First-principles data

r²SCAN-D4//ωB97X-D3(BJ) gives gaseous Ru(Me-amd)2⁺ (doublet, cation of: bis(N,N'-dimethylacetamidinato)ruthenium) (remark: a ground state's spin is unsure) a relative electronic energy of the quartet state (doublet = 0) of -0.07 eV.